r²SCAN+rVV10 gives a freestanding (010)-oriented Hf0.5Zr0.5O2 thin film 6 cation layers thick, cut from the ferroelectric orthorhombic Pca2_1 phase (spontaneous polarization along c, Hf/Zr/Hf/Zr plane sequence, top and bottom surfaces each with 1 HCl added per 27 Å²) (remark: not checked against measurements) an ECoN in cation layer 1 from the surface (mean of both sides) of 6.3, an ECoN in cation layer 2 from the surface (mean of both sides) of 6.8 and an ECoN in cation layer 3 from the surface (mean of both sides) of 6.8.

r²SCAN+rVV10 predicts that a freestanding (111)-oriented ZrO2 thin film 4 cation layers thick, cut from the ferroelectric orthorhombic Pca2_1 phase (P ∥ c, OH⁻(ads) on the P+ face and H⁺(ads) on the P− face, 1 of each per 46 Å² cell) (remark: not checked against measurements) has a layer-resolved ECoN, cation layer 1 from the positive (P+) polar surface of 6.0, a layer-resolved ECoN, cation layer 2 from the positive (P+) polar surface of 6.7, a layer-resolved ECoN, cation layer 3 from the positive (P+) polar surface of 6.8 and a layer-resolved ECoN, cation layer 4 from the positive (P+) polar surface of 5.8.

r²SCAN+rVV10 gives the 6-cation-layer free-standing (100) slab of C2/m θ-Al2O3 (indexed on a 11.8 × 2.9 × 5.6 Å cell, 2×1 cell, with 1 × (O replaced by 2 F) on each face per 33 Å² cell) (remark: not checked against measurements) an ECoN in cation layer 1 from the surface (mean of both sides) of 4.2, an ECoN in cation layer 2 from the surface (mean of both sides) of 4.9 and an ECoN in cation layer 3 from the surface (mean of both sides) of 4.9.

r²SCAN+rVV10 gives a freestanding 8-cation-layer (100) slab cleaved from bulk C2/m β-Ga2O3 (indices based on a 12.2 × 3.0 × 5.8 Å unit cell, bare surfaces) (remark: not checked against measurements) an ECoN in cation layer 1 from the surface (mean of both sides) of 4.5, an ECoN in cation layer 2 from the surface (mean of both sides) of 4.9, an ECoN in cation layer 3 from the surface (mean of both sides) of 4.9 and an ECoN in cation layer 4 from the surface (mean of both sides) of 4.9.